{"compound": "Pt3TeS2Se3", "space_group": "Cm", "system": "atomically thin sheet, 3L", "method": "HSE12", "calculated minimum direct energy gap [eV]": 0.879}
{"compound": "IrRhAl4", "space_group": "C2/m", "system": "(010)-oriented surface, film thickness 7.1 Å", "method": "optB88-vdW", "calculated band gap [eV]": 0.00}